DFT results

compound & symmetry & method & result \\
\hline
iron platinum oxide (Fe$_2$PtO$_6$) & Pnnm & r2SCAN+U & Fe-3d N(E$_F$) per eV per Fe atom 0.14; Pt-5d N(E$_F$) per eV per Pt atom 0.68; O-2p N(E$_F$) per eV per O atom 0.32 \\
calcium rhodium phosphide (Ca$_2$Rh$_3$P$_3$) & Pmmn & r2SCAN & Ca-3d N(E$_F$) per eV per Ca atom 0.16; Rh-4d N(E$_F$) per eV per Rh atom 0.37; P-3p N(E$_F$) per eV per P atom 0.21 \\
VCuAu$_2$ intermetallic & P4/mmm & r2SCAN & V-3d N(E$_F$) per eV per V atom 0.70; Cu-3d N(E$_F$) per eV per Cu atom 0.076; Au-5d N(E$_F$) per eV per Au atom 0.094 \\
lanthanum nickel tin germanide (La$_2$Ni$_3$SnGe$_4$) & P$\bar{4}$m2 & r2SCAN & Ge-4p N(E$_F$) per eV per Ge atom 0.20 \\
titanium gallium germanide (TiGaGe) & Cmcm & r2SCAN & Ti-3d N(E$_F$) per eV per Ti atom 1.09; Ga-4s N(E$_F$) per eV per Ga atom 0.026; Ga-4p N(E$_F$) per eV per Ga atom 0.25; Ge-4s N(E$_F$) per eV per Ge atom 0.030; Ge-4p N(E$_F$) per eV per Ge atom 0.074 \\
ZrTaIr$_2$ intermetallic & Pmma & r2SCAN & Zr-4d N(E$_F$) per eV per Zr atom 0.64; Ta-5d N(E$_F$) per eV per Ta atom 0.78; Ir-5d N(E$_F$) per eV per Ir atom 0.35 \\
Ga$_6$AlSn intermetallic & P4/mmm & r2SCAN & Ga-4s N(E$_F$) per eV per Ga atom 0.11; Ga-4p N(E$_F$) per eV per Ga atom 0.25; Al-3p N(E$_F$) per eV per Al atom 0.21; Sn-5s N(E$_F$) per eV per Sn atom 0.069; Sn-5p N(E$_F$) per eV per Sn atom 0.36 \\
Sc$_2$ZrPdCu$_2$Al$_3$ & Amm2 & r2SCAN & Sc-3d N(E$_F$) per eV per Sc atom 0.99; Zr-4d N(E$_F$) per eV per Zr atom 1.29; Pd-4d N(E$_F$) per eV per Pd atom 0.17; Cu-3d N(E$_F$) per eV per Cu atom 0.14; Al-3p N(E$_F$) per eV per Al atom 0.47 \\